Calculated properties

| formula | space group | method | result |
|---|---|---|---|
| FeHf₂Ge₂ | C2/m, monoclinic | r2SCAN | 4p-projected electron count per Ge site in the occupied bands 3.1; barycentre of the filled part of the Ge 4p band referenced to the Fermi energy -3.85 eV |
| Rb3Ca2H7 | I4/mmm | r2SCAN | 4p-projected electron count per Rb site in the occupied bands 6.0; occupied Rb 4p band center relative to the valence band maximum -10.00 eV; 1s-projected electron count per H site in the occupied bands 1.6; occupied H 1s band center relative to the valence band maximum -0.59 eV |
| IrInBiO₆ | P3̄1c, trigonal | r2SCAN | 6s-projected electron count per Bi site in the occupied bands 1.8; barycentre of the filled part of the Bi 6s band referenced to the Fermi energy -8.82 eV; 6p-projected electron count per Bi site in the occupied bands 1.2; barycentre of the filled part of the Bi 6p band referenced to the Fermi energy -4.51 eV; 5s-projected electron count per In site in the occupied bands 0.5; barycentre of the filled part of the In 5s band referenced to the Fermi energy -5.49 eV |
| GaPdCa₂ | R3m, rhombohedral | r2SCAN+rVV10 | 4d-projected electron count per Pd site in the occupied bands 9.5; barycentre of the filled part of the Pd 4d band referenced to the Fermi energy -3.32 eV; 4s-projected electron count per Ga site in the occupied bands 1.5; barycentre of the filled part of the Ga 4s band referenced to the Fermi energy -6.31 eV; 4p-projected electron count per Ga site in the occupied bands 2.9; barycentre of the filled part of the Ga 4p band referenced to the Fermi energy -2.06 eV |
| Sn₃InRh₄Sr₂ | P4̄m2, tetragonal | r2SCAN | 5s-projected electron count per Sn site in the occupied bands 1.4; barycentre of the filled part of the Sn 5s band referenced to the Fermi energy -7.88 eV; 5p-projected electron count per Sn site in the occupied bands 2.8; barycentre of the filled part of the Sn 5p band referenced to the Fermi energy -3.05 eV |
| C12H12BrIO2 | P-1 | r2SCAN+rVV10 | 2p-projected electron count per C site in the occupied bands 2.8; occupied C 2p band center relative to the valence band maximum -4.47 eV; 1s-projected electron count per H site in the occupied bands 0.7; occupied H 1s band center relative to the valence band maximum -5.32 eV; 2p-projected electron count per O site in the occupied bands 4.5; occupied O 2p band center relative to the valence band maximum -3.60 eV |
| Bi₂BaNa₄ | R3̄m, rhombohedral | r2SCAN+rVV10 | 5p-projected electron count per Ba site in the occupied bands 6.0; occupied Ba 5p band center relative to the valence band maximum -13.76 eV; 6s-projected electron count per Bi site in the occupied bands 1.8; occupied Bi 6s band center relative to the valence band maximum -9.65 eV; 6p-projected electron count per Bi site in the occupied bands 4.8; occupied Bi 6p band center relative to the valence band maximum -1.06 eV |
| YBO₂Se | Cmc2₁, orthorhombic | r2SCAN | 4p-projected electron count per Se site in the occupied bands 4.8; occupied Se 4p band center relative to the valence band maximum -1.33 eV |
| Ga₄Cu₂PdSr | R3̄m, rhombohedral | r2SCAN | 4p-projected electron count per Ga site in the occupied bands 2.4; barycentre of the filled part of the Ga 4p band referenced to the Fermi energy -3.31 eV |
| Au₆AgMg₃ | P2₁/m, monoclinic | r2SCAN | 4d-projected electron count per Ag site in the occupied bands 9.9; barycentre of the filled part of the Ag 4d band referenced to the Fermi energy -4.81 eV; 5d-projected electron count per Au site in the occupied bands 9.8; barycentre of the filled part of the Au 5d band referenced to the Fermi energy -4.76 eV |
| In₄Rh₄Y₃ | Immm, orthorhombic | r2SCAN | 5p-projected electron count per In site in the occupied bands 2.1; barycentre of the filled part of the In 5p band referenced to the Fermi energy -3.02 eV |
| ZnCu₄Y₂Si₃ | P4̄m2, tetragonal | r2SCAN | 4d-projected electron count per Y site in the occupied bands 2.3; barycentre of the filled part of the Y 4d band referenced to the Fermi energy -2.61 eV; 3d-projected electron count per Cu site in the occupied bands 9.7; barycentre of the filled part of the Cu 3d band referenced to the Fermi energy -3.77 eV; 3d-projected electron count per Zn site in the occupied bands 9.9; barycentre of the filled part of the Zn 3d band referenced to the Fermi energy -7.52 eV |
| Al₃Ti₂Hf₄N₃ | C2/c, monoclinic | r2SCAN | 2p-projected electron count per N site in the occupied bands 4.0; barycentre of the filled part of the N 2p band referenced to the Fermi energy -5.66 eV |
| La4RuSeS2 | P2/m | r2SCAN+rVV10 | 5d-projected electron count per La site in the occupied bands 2.0; barycentre of the filled part of the La 5d band referenced to the Fermi energy -2.94 eV; 4f-projected electron count per La site in the occupied bands 0.2; barycentre of the filled part of the La 4f band referenced to the Fermi energy -2.24 eV; 4d-projected electron count per Ru site in the occupied bands 7.4; barycentre of the filled part of the Ru 4d band referenced to the Fermi energy -1.91 eV |
| Gd2CF2 | P-3m1 | r2SCAN | 5d-projected electron count per Gd site in the occupied bands 1.5; occupied Gd 5d band center relative to the valence band maximum -2.83 eV; 4f-projected electron count per Gd site in the occupied bands 7.1; occupied Gd 4f band center relative to the valence band maximum -3.98 eV; 2p-projected electron count per C site in the occupied bands 3.4; occupied C 2p band center relative to the valence band maximum -0.55 eV |
| Ra2PaAmO6 | Fm-3m | r2SCAN | 6d-projected electron count per Pa site in the occupied bands 1.7; occupied Pa 6d band center relative to the valence band maximum -4.95 eV; 5f-projected electron count per Pa site in the occupied bands 1.6; occupied Pa 5f band center relative to the valence band maximum -3.77 eV; 6d-projected electron count per Am site in the occupied bands 1.2; occupied Am 6d band center relative to the valence band maximum -4.56 eV |